Computed values

Task: estimate the transition-state theory on r2SCAN+rVV10 result for one H2O molecule in amorphous SiO₂ (densified) (at one cell's bottleneck, in a ring of 10 Si and 10 O atoms, centred 2.01 Å from the nearest atom of the undisturbed glass, closest contact H to O 1.87 Å) (remark: not checked against measurements; the glass is a bond-switching model; may hold only below about 10^5 Pa; a lower path may be missing; uncertain by an order of magnitude or more; a real film may be far more permeable).
Answer: log₁₀ gas permeability in mol·m/(m²·s·Pa), that cell, dilute limit, 25 °C -26.8

Q: What does transition-state theory on r2SCAN+rVV10 give for one CH4 molecule in amorphous hydrogenated carbon (a-C:H) containing 36 at.% hydrogen (C₉₆H₅₄ model) (at one cell's bottleneck, in a ring of 17 C atoms, centred 1.57 Å from the nearest atom of the undisturbed glass, closest contact H to H 1.51 Å) (remark: not checked against measurements; the glass is a bond-switching model; a lower path may be missing; uncertain by an order of magnitude or more; a real film may be far more permeable)?
A: The log₁₀ gas permeability in mol·m/(m²·s·Pa), that cell, dilute limit, 25 °C is -66.3, the log₁₀ gas permeability in mol·m/(m²·s·Pa), that cell, dilute limit, 200 °C is -47.5 and the log₁₀ gas permeability in mol·m/(m²·s·Pa), that cell, dilute limit, 400 °C is -37.8.

Q: What does transition-state theory on r2SCAN on r2SCAN+rVV10 geometries give for one N2 molecule in non-crystalline HfSiO₄ (remark: not checked against measurements; a learned potential made the glass; uncertain by an order of magnitude or more; a real film may be far more permeable; in some cells what the saddle joins is unconfirmed, or the top is approximate, as no saddle converged)?
A: The log10 of the permeability coefficient in mol/(m·s·Pa) at infinite dilution and 25 °C, median over 5 simulation cells is -51.3, the log10 of the permeability coefficient in mol/(m·s·Pa) at infinite dilution and 200 °C, median over 5 simulation cells is -38.0, the log10 of the permeability coefficient in mol/(m·s·Pa) at infinite dilution and 400 °C, median over 5 simulation cells is -31.2 and the log10 of the permeability coefficient in mol/(m·s·Pa) at infinite dilution and 900 °C, median over 5 simulation cells is -24.2.

Q: What does transition-state theory on r2SCAN+rVV10 give for one H2O molecule in phosphosilicate glass with one P to eight Si (modelled as Si32P4O74) (at one cell's bottleneck, in a ring of 7 Si, 2 P and 9 O atoms, centred 2.13 Å from the nearest atom of the undisturbed glass, closest contact H to O 1.72 Å) (remark: not checked against measurements; the glass is a bond-switching model; uncertain by an order of magnitude or more; a real film may be far more permeable)?
A: The log₁₀ gas permeability in mol·m/(m²·s·Pa), that cell, dilute limit, 200 °C is -16.1, the log₁₀ gas permeability in mol·m/(m²·s·Pa), that cell, dilute limit, 400 °C is -15.8 and the log₁₀ gas permeability in mol·m/(m²·s·Pa), that cell, dilute limit, 900 °C is -15.5.

Task: estimate the transition-state theory on r2SCAN on r2SCAN+rVV10 geometries result for one Cl2 molecule in organosilicate glass (SiCOH) with CH3/Si = 1/3 (Si₃₀C₁₀O₅₅H₃₀ model) (remark: not checked against measurements; the glass is a bond-switching model; may hold only below about 10^4 Pa; uncertain by an order of magnitude or more; a real film may be far more permeable; in some cells a lower path may be missing, or the top is approximate, as no saddle converged).
Answer: log10 of the permeability coefficient in mol/(m·s·Pa) at infinite dilution and 25 °C, median over 5 simulation cells -30.4

Q: What does transition-state theory on r2SCAN+rVV10 give for one H2O molecule in amorphous hydrogenated silicon carbonitride (a-SiCN:H) containing 39 at.% hydrogen (Si₃₆N₂₂C₂₈H₅₄ model) (at one cell's bottleneck, centred 2 Å from the nearest atom of the undisturbed glass, closest contact H to H 1.92 Å) (remark: not checked against measurements; the glass is a bond-switching model; may hold only below about 10^3 Pa; for the intact gas, which may also react with the glass; uncertain by an order of magnitude or more; a real film may be far more permeable)?
A: The log₁₀ gas permeability in mol·m/(m²·s·Pa), that cell, dilute limit, 25 °C is -12.5.

Q: What does transition-state theory on r2SCAN on r2SCAN+rVV10 geometries give for one Ne atom in amorphous Al2O3 (remark: not checked against measurements; a learned potential made the glass; uncertain by an order of magnitude or more; a real film may be far more permeable)?
A: The log10 of the permeability coefficient in mol/(m·s·Pa) at infinite dilution and 25 °C, median over 5 simulation cells is -64.5, the log10 of the permeability coefficient in mol/(m·s·Pa) at infinite dilution and 200 °C, median over 5 simulation cells is -45.8 and the log10 of the permeability coefficient in mol/(m·s·Pa) at infinite dilution and 400 °C, median over 5 simulation cells is -36.3.

Task: estimate the transition-state theory on rev-vdW-DF2 on r2SCAN+rVV10 geometries result for one He atom in low-k organosilicate glass (SiCOH) with a 1:1 CH3:Si ratio (Si₂₂C₂₂O₃₃H₆₆ supercell) (remark: not checked against measurements; the glass is a bond-switching model; uncertain by an order of magnitude or more; a real film may be far more permeable; in some cells the top is approximate, as no saddle converged).
Answer: log10 of the permeability coefficient in mol/(m·s·Pa) at infinite dilution and 25 °C, median over 5 simulation cells -16.6, log10 of the permeability coefficient in mol/(m·s·Pa) at infinite dilution and 200 °C, median over 5 simulation cells -15.2 and log10 of the permeability coefficient in mol/(m·s·Pa) at infinite dilution and 400 °C, median over 5 simulation cells -14.5

Task: estimate the transition-state theory on r2SCAN+rVV10 result for one H2O molecule in amorphous SiBCN (hydrogen content 8 at.%, cell composition Si₂₈B₂₄N₅₄C₈H₁₀) (remark: not checked against measurements; the glass is a bond-switching model; may hold only below about 10^-3 Pa; for the intact gas, which may also react with the glass; may be too low, as a cell with no path isn't counted; uncertain by an order of magnitude or more; a real film may be far more permeable; in some cells what the saddle joins is unconfirmed, or the barrier is only a lower bound for its path, or a lower path may be missing, or the gas only turns or shifts at the saddle).
Answer: log10 of the permeability coefficient in mol/(m·s·Pa) at infinite dilution and 25 °C, median over 4 simulation cells -21.1

Task: estimate the transition-state theory on rev-vdW-DF2 on r2SCAN+rVV10 geometries result for one Xe atom in amorphous porous organosilicate (SiCOH) with a 2:3 molar ratio of methyl groups to silicon (Si₂₇C₁₈O₄₅H₅₄ structural model) (remark: not checked against measurements; the glass is a bond-switching model; uncertain by an order of magnitude or more; a real film may be far more permeable; in some cells the gas only turns or shifts at the saddle, or one of the path's saddles is unconfirmed, so the barrier may be too low, or the top is approximate, as no saddle converged).
Answer: log10 of the permeability coefficient in mol/(m·s·Pa) at infinite dilution and 25 °C, median over 5 simulation cells -13.0, log10 of the permeability coefficient in mol/(m·s·Pa) at infinite dilution and 200 °C, median over 5 simulation cells -13.2 and log10 of the permeability coefficient in mol/(m·s·Pa) at infinite dilution and 400 °C, median over 5 simulation cells -13.3

Q: What does transition-state theory on PBE0-D3(BJ) on r2SCAN+rVV10 geometries give for one Kr atom in Si₃₆O₇₅H₆ model of amorphous SiO₂ with a 1:6 OH-to-Si ratio (remark: not checked against measurements; the glass is a bond-switching model; may hold only below about 10^5 Pa; uncertain by an order of magnitude or more; a real film may be far more permeable)?
A: The log10 of the permeability coefficient in mol/(m·s·Pa) at infinite dilution and 25 °C, median over 5 simulation cells is -38.7.

Q: What does transition-state theory on r2SCAN+rVV10 give for one Ar atom in B/P co-doped amorphous silica (3 B and 2 P per 14 Si, Si₂₈B₆P₄O₇₅ supercell) (at one cell's bottleneck, in a ring of 5 Si, 3 B, 2 P and 10 O atoms, centred 1.95 Å from the nearest atom of the undisturbed glass, closest contact Ar to B 2.56 Å) (remark: not checked against measurements; the glass is a bond-switching model; uncertain by an order of magnitude or more; a real film may be far more permeable)?
A: The log₁₀ gas permeability in mol·m/(m²·s·Pa), that cell, dilute limit, 25 °C is -33.7, the log₁₀ gas permeability in mol·m/(m²·s·Pa), that cell, dilute limit, 200 °C is -26.3, the log₁₀ gas permeability in mol·m/(m²·s·Pa), that cell, dilute limit, 400 °C is -22.6 and the log₁₀ gas permeability in mol·m/(m²·s·Pa), that cell, dilute limit, 900 °C is -18.8.

Task: estimate the transition-state theory on r2SCAN+rVV10 result for one H2O molecule in hydrogenated amorphous silicon nitride (SiN:H) with 20% H (modelled as Si44N62H26) (at one cell's bottleneck, in a ring of 9 Si and 9 N atoms, centred 1.7 Å from the nearest atom of the undisturbed glass, closest contact H to H 1.36 Å) (remark: not checked against measurements; the glass is a bond-switching model; may hold only below about 10^1 Pa; for the intact gas, which may also react with the glass; uncertain by an order of magnitude or more; a real film may be far more permeable).
Answer: log₁₀ gas permeability in mol·m/(m²·s·Pa), that cell, dilute limit, 25 °C -21.5

Task: estimate the transition-state theory on r2SCAN+rVV10 result for one N2 molecule in hydrogenated amorphous silicon carbide (SiC:H) with 42% H (modelled as Si40C44H60) (at one cell's bottleneck, in a ring of 12 Si and 12 C atoms, centred 1.37 Å from the nearest atom of the undisturbed glass, closest contact N to H 2.19 Å) (remark: not checked against measurements; the glass is a bond-switching model; uncertain by an order of magnitude or more; a real film may be far more permeable).
Answer: log₁₀ gas permeability in mol·m/(m²·s·Pa), that cell, dilute limit, 25 °C -53.2, log₁₀ gas permeability in mol·m/(m²·s·Pa), that cell, dilute limit, 200 °C -39.2 and log₁₀ gas permeability in mol·m/(m²·s·Pa), that cell, dilute limit, 400 °C -32.1

Q: What does transition-state theory on PBE0-D3(BJ) on r2SCAN+rVV10 geometries give for one N2 molecule in hydrogenated amorphous silicon (a-Si:H) containing 10% hydrogen (H₁₂Si₁₀₈ supercell) (remark: not checked against measurements; a learned potential made the glass; for the intact gas, which may also react with the glass; may be too low, as a cell with no path isn't counted; uncertain by an order of magnitude or more; a real film may be far more permeable; in some cells the gas is partly an ion, which semilocal DFT favours)?
A: The log10 of the permeability coefficient in mol/(m·s·Pa) at infinite dilution and 25 °C, median over 3 simulation cells is -57.4, the log10 of the permeability coefficient in mol/(m·s·Pa) at infinite dilution and 200 °C, median over 3 simulation cells is -41.9 and the log10 of the permeability coefficient in mol/(m·s·Pa) at infinite dilution and 400 °C, median over 3 simulation cells is -34.0.

Task: estimate the transition-state theory on r2SCAN+rVV10 result for one NH3 molecule in amorphous SiOCN (hydrogen content 11 at.%, cell composition Si₄₀O₄₀N₁₈C₁₀H₁₄) (at one cell's bottleneck, in a ring of 8 Si, 1 C, 2 N and 5 O atoms, centred 2.03 Å from the nearest atom of the undisturbed glass, closest contact H to H 2.07 Å) (remark: not checked against measurements; the glass is a bond-switching model; may hold only below about 10^1 Pa; uncertain by an order of magnitude or more; a real film may be far more permeable).
Answer: log₁₀ gas permeability in mol·m/(m²·s·Pa), that cell, dilute limit, 25 °C -19.5

Q: What does transition-state theory on r2SCAN+rVV10 give for one H2 molecule in H-free a-SiO_xC_y with 9 at.% C (cell composition Si₄₂C₁₀O₆₄) (at one cell's bottleneck, in a ring of 9 Si and 9 O atoms, centred 2.41 Å from the nearest atom of the undisturbed glass, closest contact H to O 2.11 Å) (remark: not checked against measurements; the glass is a bond-switching model; uncertain by an order of magnitude or more; a real film may be far more permeable)?
A: The log₁₀ gas permeability in mol·m/(m²·s·Pa), that cell, dilute limit, 25 °C is -15.5, the log₁₀ gas permeability in mol·m/(m²·s·Pa), that cell, dilute limit, 200 °C is -14.4, the log₁₀ gas permeability in mol·m/(m²·s·Pa), that cell, dilute limit, 400 °C is -13.8 and the log₁₀ gas permeability in mol·m/(m²·s·Pa), that cell, dilute limit, 900 °C is -13.0.

Q: What does transition-state theory on rev-vdW-DF2 on r2SCAN+rVV10 geometries give for one He atom in non-crystalline Nb₂O₅ (remark: not checked against measurements; a learned potential made the glass; uncertain by an order of magnitude or more; a real film may be far more permeable)?
A: The log10 of the permeability coefficient in mol/(m·s·Pa) at infinite dilution and 25 °C, median over 5 simulation cells is -23.6, the log10 of the permeability coefficient in mol/(m·s·Pa) at infinite dilution and 200 °C, median over 5 simulation cells is -19.7 and the log10 of the permeability coefficient in mol/(m·s·Pa) at infinite dilution and 400 °C, median over 5 simulation cells is -17.7.

Q: What does transition-state theory on rev-vdW-DF2 on r2SCAN+rVV10 geometries give for one He atom in a-BN with sp² hybridization (remark: not checked against measurements; the glass is a bond-switching model; uncertain by an order of magnitude or more; a real film may be far more permeable)?
A: The log10 of the permeability coefficient in mol/(m·s·Pa) at infinite dilution and 25 °C, median over 5 simulation cells is -29.5, the log10 of the permeability coefficient in mol/(m·s·Pa) at infinite dilution and 200 °C, median over 5 simulation cells is -23.5 and the log10 of the permeability coefficient in mol/(m·s·Pa) at infinite dilution and 400 °C, median over 5 simulation cells is -20.5.

Task: estimate the transition-state theory on r2SCAN+rVV10 result for one HCl molecule in amorphous Si4O5N2 (at one cell's bottleneck, in a ring of 7 Si, 1 N and 6 O atoms, centred 2.02 Å from the nearest atom of the undisturbed glass, closest contact H to O 2.05 Å) (remark: not checked against measurements; a learned potential made the glass; for the intact gas, which may also react with the glass; uncertain by an order of magnitude or more; a real film may be far more permeable).
Answer: log₁₀ gas permeability in mol·m/(m²·s·Pa), that cell, dilute limit, 25 °C -65.0, log₁₀ gas permeability in mol·m/(m²·s·Pa), that cell, dilute limit, 200 °C -46.8, log₁₀ gas permeability in mol·m/(m²·s·Pa), that cell, dilute limit, 400 °C -37.6 and log₁₀ gas permeability in mol·m/(m²·s·Pa), that cell, dilute limit, 900 °C -28.1

Task: estimate the transition-state theory on PBE0-D3(BJ) on r2SCAN+rVV10 geometries result for one Ar atom in bridged organosilica glass (SiCOH) with 25% CH₂ and 75% O bridges (simulated as Si₃₂C₁₆O₄₈H₃₂) (remark: not checked against measurements; the glass is a bond-switching model; may hold only below about 10^5 Pa; uncertain by an order of magnitude or more; a real film may be far more permeable).
Answer: log10 of the permeability coefficient in mol/(m·s·Pa) at infinite dilution and 25 °C, median over 5 simulation cells -25.6

Q: What does transition-state theory on r2SCAN+rVV10 give for one Kr atom in amorphous Si₃₆F₈O₆₈ representing fluorosilicate glass (SiOF) with 7 at.% F (at one cell's bottleneck, in a ring of 11 Si and 11 O atoms, centred 1.65 Å from the nearest atom of the undisturbed glass, closest contact Kr to F 2.71 Å) (remark: not checked against measurements; the glass is a bond-switching model; uncertain by an order of magnitude or more; a real film may be far more permeable)?
A: The log₁₀ gas permeability in mol·m/(m²·s·Pa), that cell, dilute limit, 200 °C is -28.8, the log₁₀ gas permeability in mol·m/(m²·s·Pa), that cell, dilute limit, 400 °C is -24.5 and the log₁₀ gas permeability in mol·m/(m²·s·Pa), that cell, dilute limit, 900 °C is -20.1.

Task: estimate the transition-state theory on r2SCAN+rVV10 result for one Ar atom in non-crystalline GeS₂ (at one cell's bottleneck, centred 2.17 Å from the nearest atom of the undisturbed glass, closest contact Ar to S 3.23 Å) (remark: not checked against measurements; a learned potential made the glass; the top is approximate, as no saddle converged; uncertain by an order of magnitude or more; a real film may be far more permeable).
Answer: log₁₀ gas permeability in mol·m/(m²·s·Pa), that cell, dilute limit, 25 °C -23.6, log₁₀ gas permeability in mol·m/(m²·s·Pa), that cell, dilute limit, 200 °C -20.0 and log₁₀ gas permeability in mol·m/(m²·s·Pa), that cell, dilute limit, 400 °C -18.1

Q: What does transition-state theory on r2SCAN+rVV10 give for one He atom in non-crystalline Ga₂O₃ (remark: not checked against measurements; a learned potential made the glass; uncertain by an order of magnitude or more; a real film may be far more permeable)?
A: The log10 of the permeability coefficient in mol/(m·s·Pa) at infinite dilution and 25 °C, median over 5 simulation cells is -37.7, the log10 of the permeability coefficient in mol/(m·s·Pa) at infinite dilution and 200 °C, median over 5 simulation cells is -28.7 and the log10 of the permeability coefficient in mol/(m·s·Pa) at infinite dilution and 400 °C, median over 5 simulation cells is -24.2.